First-principles data

Q: What does r2SCAN meta-GGA give for an O atom (bonded to 2 In and 1 Ga; 3.38 Å from the defect) at an O vacancy (charge +2; the missing O was bonded to 2 In and 2 Ga; nearest metals In at 2.0 Å, Ga at 2.3 Å, Ga at 2.4 Å, In at 2.5 Å and In at 3.5 Å) in amorphous In-Ga oxide (In:Ga = 1:2) (remark: such values missed their lab check; a learned potential made the glass; the sign means little, as η is near 1)?
A: The quadrupole coupling C_Q of ¹⁷O is -2.79 MHz and the field-gradient asymmetry η is 0.93.

Task: estimate the r2SCAN meta-GGA result for an O atom (bonded to 1 In and 2 Zn; to 2 In and 2 Zn without the defect; 2.34 Å from the defect) at an O vacancy (charge +2; the missing O was bonded to 1 In and 2 Zn; nearest metals In at 2.1 Å, Zn at 2.3 Å, Zn at 2.4 Å, Zn at 3.1 Å and Zn at 3.1 Å) in indium zinc oxide (amorphous, 1 In per 5 Zn) (remark: such values missed their lab check; a learned potential made the glass).
Answer: quadrupole coupling C_Q of ¹⁷O 4.15 MHz and field-gradient asymmetry η 0.18

Q: What does r2SCAN with semicore states give for an O atom (bonded to 3 Ga at 1.84 to 1.88 Å) (the higher in coupling of 2 such) in indium gallium oxide (amorphous, 1 In per 5 Ga) (no defects, quench #6) (remark: such values missed their lab check; a learned potential made the glass)?
A: The quadrupole coupling C_Q of ¹⁷O is 6.20 MHz.

Task: estimate the r2SCAN meta-GGA result for an O atom (bonded to 4 Zn; 3.37 Å from the defect) at an O vacancy holding two H (charge +2; as one H on metal and a hydroxyl; the missing O was bonded to 1 Ga and 3 Zn; nearest metals Ga at 1.7 Å, Zn at 2.1 Å, Zn at 2.1 Å, Zn at 2.3 Å and Zn at 3.4 Å) in gallium zinc oxide (amorphous, 1 Ga per 5 Zn) (remark: such values missed their lab check; a learned potential made the glass; the sign means little, as η is near 1).
Answer: quadrupole coupling C_Q of ¹⁷O 2.43 MHz and field-gradient asymmetry η 0.95

Q: What does LAK on r2SCAN geometries give for an O atom (of a hydroxyl; neighbours Ga at 1.91 Å (which has 4 O), Zn at 1.98 Å (4 O), Zn at 2.24 Å (5 O); H at 1.005 Å; 1.01 Å from the defect) at an O vacancy holding two H (charge +2; as one H on metal and a hydroxyl; the missing O was bonded to 3 Ga; nearest metals Ga at 1.8 Å, Ga at 1.8 Å, Ga at 2.5 Å, Ga at 3.3 Å and Ga at 3.4 Å) in gallium zinc oxide (amorphous, 5 Ga per 1 Zn) (remark: such values missed their lab check; a learned potential made the glass)?
A: The quadrupole coupling C_Q of ¹⁷O is -3.67 MHz and the field-gradient asymmetry η is 0.75.

Task: estimate the r2SCAN with semicore states result for an O atom (bonded to 2 In and 1 Ga at 1.86 to 2.18 Å) in amorphous In-Ga-Zn oxide (In:Ga:Zn = 3:2:1) (defect-free, quenched sample 5) (remark: such values missed their lab check; a learned potential made the glass).
Answer: quadrupole coupling C_Q of ¹⁷O 2.86 MHz

Task: estimate the r2SCAN meta-GGA result for an O atom (bonded to 4 In; 2.75 Å from the defect) at an O vacancy holding one H (charge -1; as H on metal; the missing O was bonded to 4 In; nearest metals In at 1.7 Å, In at 2.4 Å, In at 2.5 Å, In at 2.5 Å and Zn at 2.8 Å) in indium zinc oxide (amorphous, 2 In per 1 Zn) (remark: such values missed their lab check; a learned potential made the glass; it may ionize in a larger cell; metals trap two of the electrons, and in HSE06 such forms are almost never as stable as charge +1; includes a lasting rearrangement of the glass).
Answer: quadrupole coupling C_Q of ¹⁷O 2.62 MHz and field-gradient asymmetry η 0.56

Q: What does HSE06 on r2SCAN geometries give for an O atom (bonded to 4 In; 3.50 Å from the defect) at an O vacancy holding two H (charge +2; as one H on metal and a hydroxyl; the missing O was bonded to 2 In and 1 Zn; nearest metals Zn at 1.8 Å, In at 2.2 Å, In at 2.5 Å, In at 3.4 Å and In at 3.4 Å) in indium zinc oxide (amorphous, 5 In per 1 Zn) (remark: such values missed their lab check; a learned potential made the glass)?
A: The quadrupole coupling C_Q of ¹⁷O is 3.88 MHz.

Q: What does LAK on r2SCAN geometries give for an O atom (bonded to 2 Ga and 1 Zn at 1.84 to 2.03 Å) in a-InGaZnO (In:Ga:Zn = 1:4:1) (no defects, quench #8) (remark: such values missed their lab check; a learned potential made the glass)?
A: The quadrupole coupling C_Q of ¹⁷O is 3.61 MHz.

Q: What does HSE06 on r2SCAN geometries give for an O atom (bonded to 2 Ga and 1 Zn; 3.64 Å from the defect) at interstitial H (charge +1; as a hydroxyl; nearest metals Ga at 2.4 Å, Zn at 2.5 Å, Zn at 2.6 Å, Ga at 2.8 Å and Ga at 3.1 Å) in amorphous Ga-Zn oxide (Ga:Zn = 2:1) (remark: such values missed their lab check; a learned potential made the glass)?
A: The quadrupole coupling C_Q of ¹⁷O is 5.86 MHz.

Task: estimate the HSE06 on r2SCAN geometries result for an O atom (bonded to 3 In and 1 Zn; 2.56 Å from the defect) at interstitial H (charge +1; as a hydroxyl; nearest metals Zn at 2.3 Å, Zn at 2.4 Å, Zn at 2.6 Å, In at 2.8 Å and Zn at 3.0 Å) in amorphous In-Ga-Zn oxide (In:Ga:Zn = 5:1:3) (remark: such values missed their lab check; a learned potential made the glass).
Answer: quadrupole coupling C_Q of ¹⁷O -2.57 MHz

Task: estimate the HSE06 on r2SCAN geometries result for an O atom (bonded to 1 In and 2 Zn; 2.89 Å from the defect) at an O vacancy (charge +2; the missing O was bonded to 4 In; nearest metals In at 2.6 Å, In at 2.7 Å, In at 2.7 Å, In at 2.8 Å and Zn at 3.4 Å) in amorphous In-Zn oxide (In:Zn = 1:1) (remark: such values missed their lab check; a learned potential made the glass; includes a lasting rearrangement of the glass).
Answer: quadrupole coupling C_Q of ¹⁷O 5.05 MHz

Q: What does HSE06 on r2SCAN geometries give for an O atom (bonded to 1 In and 3 Zn; 3.30 Å from the defect) at an O vacancy (charge +2; the missing O was bonded to 1 In and 3 Zn; nearest metals Zn at 2.4 Å, In at 2.4 Å, Zn at 2.5 Å, Zn at 2.7 Å and Zn at 2.9 Å) in indium zinc oxide (amorphous, 1 In per 3 Zn) (remark: such values missed their lab check; a learned potential made the glass)?
A: The quadrupole coupling C_Q of ¹⁷O is -0.84 MHz.

Task: estimate the r2SCAN meta-GGA result for an O atom (bonded to 2 Ga and 2 Zn; to 2 Ga and 1 Zn without the defect; 3.73 Å from the defect) at an O vacancy (charge +2; the missing O was bonded to 1 Ga and 3 Zn; nearest metals Ga at 2.1 Å, Zn at 2.7 Å, Zn at 2.8 Å, Zn at 2.9 Å and Ga at 3.2 Å) in gallium zinc oxide (amorphous, 1 Ga per 1 Zn) (remark: such values missed their lab check; a learned potential made the glass; includes a lasting rearrangement of the glass).
Answer: quadrupole coupling C_Q of ¹⁷O -2.70 MHz and field-gradient asymmetry η 0.37

Task: estimate the HSE06 on r2SCAN geometries result for an O atom (bonded to 3 Ga; 2.30 Å from the defect) at interstitial H (charge -1; as H on metal; nearest metals Ga at 1.6 Å, Ga at 2.0 Å, Ga at 2.7 Å, Ga at 2.9 Å and Ga at 2.9 Å) in Ga2O3 (amorphous) (remark: such values missed their lab check; a learned potential made the glass; usually not the lowest form at this charge).
Answer: quadrupole coupling C_Q of ¹⁷O 5.80 MHz

Task: estimate the r2SCAN meta-GGA result for an O atom (bonded to 4 In; 3.66 Å from the defect) at an O vacancy holding two H (charge +2; as one H on metal and a hydroxyl; the missing O was bonded to 4 In; nearest metals In at 2.2 Å, In at 2.2 Å, In at 2.2 Å, In at 2.7 Å and In at 3.8 Å) in amorphous In-Ga oxide (In:Ga = 3:1) (remark: such values missed their lab check; a learned potential made the glass; the sign means little, as η is near 1).
Answer: quadrupole coupling C_Q of ¹⁷O 1.66 MHz and field-gradient asymmetry η 0.95

Q: What does r2SCAN meta-GGA give for an O atom (neighbours Ga at 1.86 Å (which has 4 O), Ga at 1.89 Å (4 O), Ga at 1.98 Å (3 O); 3.29 Å from the defect) at an O vacancy (charge 0; the missing O was bonded to 2 In, 1 Ga and 1 Zn; nearest metals In at 1.7 Å, Ga at 1.8 Å, In at 2.7 Å, Zn at 2.7 Å and Ga at 3.6 Å) in amorphous In-Ga-Zn oxide (In:Ga:Zn = 3:1:2) (remark: such values missed their lab check; a learned potential made the glass)?
A: The quadrupole coupling C_Q of ¹⁷O is 4.72 MHz and the field-gradient asymmetry η is 0.47.

Q: What does HSE06 on r2SCAN geometries give for an O atom (bonded to 3 In and 1 Ga; 3.59 Å from the defect) at an O vacancy (charge 0; the missing O was bonded to 2 In and 2 Ga; nearest metals In at 2.0 Å, Ga at 2.0 Å, Ga at 2.4 Å, In at 2.9 Å and In at 3.4 Å) in amorphous In-Ga oxide (In:Ga = 1:1) (remark: such values missed their lab check; a learned potential made the glass)?
A: The quadrupole coupling C_Q of ¹⁷O is -2.55 MHz.

Q: What does HSE06 on r2SCAN geometries give for an O atom (bonded to 1 In and 3 Zn; 3.34 Å from the defect) at an O vacancy (charge 0; the missing O was bonded to 2 In, 1 Ga and 1 Zn; nearest metals In at 1.7 Å, Zn at 1.9 Å, Ga at 2.1 Å, In at 2.7 Å and Zn at 3.7 Å) in a-InGaZnO (In:Ga:Zn = 2:1:3) (remark: such values missed their lab check; a learned potential made the glass)?
A: The quadrupole coupling C_Q of ¹⁷O is 1.68 MHz.

Task: estimate the HSE06 on r2SCAN geometries result for an O atom (bonded to 3 In and 1 Zn; 2.80 Å from the defect) at an O vacancy holding two H (charge 0; as two H on metals; the missing O was bonded to 2 In and 1 Ga; nearest metals In at 1.8 Å, In at 2.1 Å, Ga at 2.9 Å, In at 3.2 Å and In at 3.5 Å) in amorphous In-Ga-Zn oxide (In:Ga:Zn = 10:1:1) (remark: such values missed their lab check; a learned potential made the glass).
Answer: quadrupole coupling C_Q of ¹⁷O 3.91 MHz

Task: estimate the HSE06 on r2SCAN geometries result for an O atom (bonded to 4 Zn; 3.04 Å from the defect) at an O vacancy holding one H (charge -1; as H on metal; the missing O was bonded to 4 Zn; nearest metals Zn at 1.8 Å, Zn at 1.8 Å, Zn at 2.0 Å, Zn at 2.1 Å and Zn at 2.9 Å) in indium zinc oxide (amorphous, 1 In per 2 Zn) (remark: such values missed their lab check; a learned potential made the glass; it may ionize in a larger cell; metals trap two of the electrons, and in HSE06 such forms are almost never as stable as charge +1).
Answer: quadrupole coupling C_Q of ¹⁷O -1.61 MHz

Task: estimate the LAK on r2SCAN geometries result for an O atom (bonded to 1 In, 2 Ga and 1 Zn at 1.88 to 2.29 Å) in a-InGaZnO (In:Ga:Zn = 2:3:1) (no defects, quench #5) (remark: such values missed their lab check; a learned potential made the glass).
Answer: quadrupole coupling C_Q of ¹⁷O -3.07 MHz

Q: What does HSE06 on r2SCAN geometries give for an O atom (bonded to 3 In; 3.14 Å from the defect) at an O vacancy (charge 0; the missing O was bonded to 4 In; nearest metals In at 1.9 Å, In at 2.1 Å, In at 2.3 Å, In at 2.8 Å and In at 3.9 Å) in In2O3 (amorphous) (remark: such values missed their lab check; a learned potential made the glass; the structure isn't a minimum in HSE06; it may ionize in a larger cell)?
A: The quadrupole coupling C_Q of ¹⁷O is 5.99 MHz.

Task: estimate the HSE06 on r2SCAN geometries result for an O atom (bonded to 2 In and 1 Ga; 2.79 Å from the defect) at an O vacancy (charge 0; the missing O was bonded to 2 In and 1 Ga; nearest metals In at 1.4 Å, In at 2.3 Å, Ga at 2.4 Å, In at 3.1 Å and Zn at 3.2 Å) in a-InGaZnO4 obtained at a quenching rate of 3 K ps⁻¹ (remark: such values missed their lab check; a learned potential made the glass).
Answer: quadrupole coupling C_Q of ¹⁷O 5.41 MHz

Q: What does LAK on r2SCAN geometries give for an O atom (bonded to 4 In at 2.13 to 2.23 Å) in indium gallium oxide (amorphous, 2 In per 1 Ga) (no defects, quench #8) (remark: such values missed their lab check; a learned potential made the glass)?
A: The quadrupole coupling C_Q of ¹⁷O is -1.53 MHz.

Task: estimate the LAK on r2SCAN geometries result for an O atom (bonded to 2 In and 2 Ga; 3.95 Å from the defect) at an O vacancy (charge 0; the missing O was bonded to 2 In and 2 Zn; nearest metals In at 1.7 Å, Zn at 1.7 Å, In at 2.4 Å, Zn at 2.7 Å and Zn at 3.1 Å) in a-InGaZnO (In:Ga:Zn = 5:1:6) (remark: such values missed their lab check; a learned potential made the glass).
Answer: quadrupole coupling C_Q of ¹⁷O 3.10 MHz

Task: estimate the HSE06 on r2SCAN geometries result for an O atom (bonded to 1 In, 1 Ga and 1 Zn; 3.24 Å from the defect) at an O vacancy holding one H (charge -1; as H on metal; the missing O was bonded to 3 In and 1 Zn; nearest metals In at 1.9 Å, Zn at 2.2 Å, In at 2.3 Å, In at 2.5 Å and Ga at 3.2 Å) in a-InGaZnO (In:Ga:Zn = 4:1:1) (remark: such values missed their lab check; a learned potential made the glass; it may ionize in a larger cell; metals trap two of the electrons, and in HSE06 such forms are almost never as stable as charge +1).
Answer: quadrupole coupling C_Q of ¹⁷O 5.27 MHz

Q: What does r2SCAN meta-GGA give for an O atom (bonded to 1 Ga and 2 Zn; 3.10 Å from the defect) at an O vacancy (charge 0; the missing O was bonded to 1 In, 1 Ga and 2 Zn; nearest metals Ga at 1.6 Å, Zn at 1.7 Å, In at 2.1 Å, Zn at 2.6 Å and Ga at 3.3 Å) in a-InGaZnO (In:Ga:Zn = 1:1:4) (remark: such values missed their lab check; a learned potential made the glass)?
A: The quadrupole coupling C_Q of ¹⁷O is 5.36 MHz and the field-gradient asymmetry η is 0.84.

Q: What does LAK on r2SCAN geometries give for an O atom (bonded to 3 In; 3.10 Å from the defect) at an O vacancy holding one H (charge -1; as H on metal; the missing O was bonded to 2 In and 1 Ga; nearest metals In at 2.0 Å, In at 2.1 Å, Ga at 2.1 Å, Zn at 2.7 Å and Zn at 3.2 Å) in amorphous In-Ga-Zn oxide (In:Ga:Zn = 2:1:1) (remark: such values missed their lab check; a learned potential made the glass; it may ionize in a larger cell; metals trap two of the electrons, and in HSE06 such forms are almost never as stable as charge +1)?
A: The quadrupole coupling C_Q of ¹⁷O is 4.89 MHz.

Task: estimate the LAK on r2SCAN geometries result for an O atom (bonded to 2 Ga and 1 Zn at 1.83 to 1.95 Å) in a-InGaZnO (In:Ga:Zn = 1:3:2) (no defects, quench #6) (remark: such values missed their lab check; a learned potential made the glass).
Answer: quadrupole coupling C_Q of ¹⁷O 5.29 MHz